Calculated properties

Task: estimate the DFT (PBE) result for CsRhPb<sub>4</sub> (P4/nbm).
Answer: crystal density 8.27 g/cm³, signed distance to the hull of all other phases (positive above) -14 meV/atom, E<sub>coh</sub> 3.19 eV atom⁻¹ and total DOS at the Fermi energy 0.28 per eV per atom

Q: What does DFT (r2SCAN) give for W<sub>2</sub>CO<sub>2</sub> (P-6m2)?
A: The crystal density is 11.77 g/cm³, the signed distance to the hull of all other phases (positive above) is 37 meV/atom, the E<sub>coh</sub> is 7.14 eV atom⁻¹ and the total DOS at the Fermi energy is 0.06 per eV per atom.